Simulation summary

Formula, Space group, Theory, Result
BaSrAu2As2, P-3m1, r²SCAN+rVV10, principal EFG component Vzz at the Au site 46.9 ×10²¹ V/m²; quadrupole asymmetry parameter for gold 0.00; unsigned quadrupole coupling constant (QCC) of Au 620 MHz; highest Au NQR frequency 310 MHz
Ni6GaSe2, I4mm, r²SCAN+SOC, MAE per unit volume 0.0073 MJ/m³; magnetocrystalline anisotropy (MCA) 0.0018 meV per magnetic atom